Simulation summary

[r²SCANh] Ag3Mg2AsO6 (space group C2/m): formation energy = -1.55 eV per atom
[r²SCAN+rVV10] NiAs-type ScTe (space group P63/mmc): formation energy = -1.36 eV per atom
[r²SCAN+rVV10] monazite-type YPO4: formation energy = -3.33 eV per atom
[r²SCAN] Mg3Ti2N4 (space group P-3m1): formation energy = -1.37 eV per atom
[r²SCAN] W2Pt5Cu2 (space group I4/mmm): formation energy = -0.19 eV per atom
[r²SCAN] LaNd3Ga4O12 (space group Pm): formation energy = -2.94 eV per atom
[r²SCAN] Na2Sc2SnS6 (space group C2/m): formation energy = -1.58 eV per atom
[r²SCAN+D4] TbGeSe3 (space group R-3): formation energy = -1.21 eV per atom
[HSE06+D3] NaMoSe2 (space group P-1), spin-unpolarized: formation energy = -0.86 eV per atom
[r²SCAN] Hf3Ru2Sn2 (space group I4/mmm): formation energy = -0.46 eV per atom
[r²SCAN] Bi24O37 (space group P1): formation energy = -1.25 eV per atom
[r²SCAN] BaSc31S32 (space group P4/mmm): formation energy = -2.08 eV per atom
[r²SCAN+rVV10] AlGeTe (space group P3m1): formation energy = -0.13 eV per atom
[r²SCAN] CuAlO2 (space group I-4m2): formation energy = -2.13 eV per atom
[r²SCAN+rVV10] Sc5As4Se (space group Immm): formation energy = -1.70 eV per atom
[r²SCAN] Ge3Se5 (space group Pmmn): formation energy = -0.21 eV per atom
[HSE06] NaInTe2 (space group I4/mcm): formation energy = -0.71 eV per atom
[r²SCAN] Zr4W3Re5 (space group Pm): formation energy = -0.32 eV per atom
[PBEsol] Y4GaThS4 (space group I4/m): formation energy = -1.80 eV per atom
[HSE06] LiZn2BS4 (space group Pnma): formation energy = -0.88 eV per atom
[r²SCAN] PbYO (space group P4/nmm): formation energy = -2.33 eV per atom
[r²SCAN] Hf2MnOs (space group Fm-3m): formation energy = -0.39 eV per atom
[r²SCAN] Pd7Au (space group Fm-3m): formation energy = -0.02 eV per atom
[r²SCAN] Cr23C6-type Fe23B6 (space group Fm-3m): formation energy = -0.12 eV per atom